Simulation summary

Task: estimate the r²SCAN result for BBa$_{2}$Pd$_{6}$Si (R-3m, no. 166).
Answer: color coordinate L* 76, a* value -1, b* (CIELAB color) 6 and C* 6

Q: What does r²SCAN give for Sr2MgAg4Ge3 (P-4m2)?
A: The color coordinate L* is 78, the a* value is 0.00, the b* (CIELAB color) is 14 and the C* is 14.

Task: estimate the r²SCAN result for La2CuAu (Pmn21).
Answer: color coordinate L* 80, a* value 2, b* (CIELAB color) 11 and C* 11

Q: What does r²SCAN give for Al$_{3}$Ca$_{2}$ (Fdd2, no. 43)?
A: The color coordinate L* is 84, the a* value is 0.00, the b* (CIELAB color) is 6 and the C* is 6.

Task: estimate the r²SCAN result for Mn$_{4}$TaTi (F-43m, no. 216).
Answer: color coordinate L* 81, a* value 1, b* (CIELAB color) 0.00 and C* 1

Q: What does r²SCAN+rVV10 give for Pt$_{2}$SnTe$_{3}$ (P-3m1, no. 164)?
A: The color coordinate L* is 81, the a* value is -2, the b* (CIELAB color) is 1 and the C* is 2.

Q: What does r²SCAN+rVV10 give for Sb$_{4}$TeY$_{5}$ (I4/mmm, no. 139)?
A: The color coordinate L* is 68, the a* value is 0.00, the b* (CIELAB color) is 1 and the C* is 1.

Task: estimate the r²SCAN result for Ti4ZnC2Sb (P-6m2).
Answer: color coordinate L* 75, a* value 5, b* (CIELAB color) 7 and C* 9

Q: What does r²SCAN give for Ag$_{3}$GaIn$_{4}$Sr$_{2}$ (P-4m2, no. 115)?
A: The color coordinate L* is 83, the a* value is 1, the b* (CIELAB color) is 10 and the C* is 10.

Task: estimate the r²SCAN result for AuFSn (C2, no. 5).
Answer: color coordinate L* 78, a* value -2, b* (CIELAB color) 6 and C* 6

Task: estimate the r²SCAN result for CNO$_{2}$Sc$_{4}$ (I4/mmm, no. 139).
Answer: color coordinate L* 56, a* value -1, b* (CIELAB color) -2 and C* 3

Q: What does r²SCAN give for Cu$_{2}$La$_{8}$Pt (C2/m, no. 12)?
A: The color coordinate L* is 86, the a* value is -3, the b* (CIELAB color) is 6 and the C* is 7.

Task: estimate the r²SCAN result for MgPt$_{8}$Sr$_{3}$ (R3m, no. 160).
Answer: color coordinate L* 80, a* value 1, b* (CIELAB color) 5 and C* 5

Q: What does r²SCAN give for SeZr$_{2}$ (P6$_{3}$/mmc, no. 194)?
A: The color coordinate L* is 75, the a* value is -2, the b* (CIELAB color) is 6 and the C* is 6.

Task: estimate the r²SCAN result for AsCa$_{2}$Ge$_{3}$Ir$_{4}$ (P-4m2, no. 115).
Answer: color coordinate L* 79, a* value 1, b* (CIELAB color) 10 and C* 10

Task: estimate the r²SCAN result for InNiPdZn (F-43m, no. 216).
Answer: color coordinate L* 75, a* value -7, b* (CIELAB color) 3 and C* 7